First-principles data

When Ti2W2C3 (C2/m) is calculated with r²SCAN, the energy of formation is -0.6 eV per atom.
When PrPdSn (P-62m) is calculated with r²SCAN, the energy of formation is -1.0 eV per atom.
We ran r²SCAN+U+rVV10 on Sr2CuO2Br (R-3m) and found that its energy of formation is -2.3 eV per atom.
When Ag4CuBr5 (R3m) is calculated with r²SCAN, the energy of formation is -0.4 eV per atom.
We ran r²SCAN+rVV10 on CuAuIn2Te2Se2 (C2) and found that its energy of formation is -0.3 eV per atom.
When Cs2Sr(CO3)2 (R-3m) is calculated with HSE, the energy of formation is -2.0 eV per atom.
We ran r²SCAN on Pt5Ge (C2/m) and found that its energy of formation is -0.1 eV per atom.
We ran r²SCAN+rVV10 on SrS2 (I4/mcm) and found that its energy of formation is -1.7 eV per atom.
We ran vdW-DF-cx on Sb2OS2 (P4/nmm) and found that its energy of formation is -0.6 eV per atom.
When Na2ZnSi2O6 (Fdd2) is calculated with HSE, the energy of formation is -2.4 eV per atom.
We ran r²SCAN+rVV10 on ZrTe4 (P21/m) and found that its energy of formation is -0.7 eV per atom.
We ran HSE on SrCaLaBiO6 (P21) and found that its energy of formation is -2.4 eV per atom.
We ran r²SCAN+rVV10 on Sr8PtN4 (R-3m) and found that its energy of formation is -0.7 eV per atom.
We ran r²SCAN on Ga4GeO7 (Pmn21) and found that its energy of formation is -1.8 eV per atom.
When SrMgCoN2 (C2/m) is calculated with r²SCAN, the energy of formation is -0.6 eV per atom.
We ran r²SCAN+rVV10 on K2PdBi2 (Cmcm) and found that its energy of formation is -0.5 eV per atom.